Calculated properties

Task: estimate the PET-MAD-S 1.6 (machine-learned potential) result for the (100) surface of Ru2GaP (P21) (14.3 Å film).
Answer: surface energy per unit area 2.23 J/m^2

Task: estimate the GGA-PBE result for BaBiO₂Br(100) (I4mm) (film thickness 6.1 Å).
Answer: electron affinity χ 3.09 eV

Task: estimate the r²SCAN result for AlInSb₂ (P4̄m2).
Answer: enthalpy of mixing ΔH_mix from the F4̄3m end members InSb and AlSb 8.615 meV atom⁻¹

Q: What does RPBE give for a Zr substitutional on Al (site 1 of 3) in InAl₃O₆ (R3) (sublattice concentration 1/12) (remark: doubtful)?
A: The total magnetization of the cell is 0.363 μ_B and the largest atomic spin magnetic moment is 0.035 μ_B.